{"compound": "NiRh3", "space_group": "Pm-3m, cubic", "method": "PBEsol+DMFT", "largest persistent d-electron local moment in the paramagnet [μ_B]": 0.295, "maximum short-time (τ = 0) d-shell moment [μ_B]": 1.306}
{"compound": "Cu5NiCo", "space_group": "I4mm, tetragonal", "method": "PBEsol+DMFT", "largest persistent d-electron local moment in the paramagnet [μ_B]": 1.126, "maximum short-time (τ = 0) d-shell moment [μ_B]": 1.679}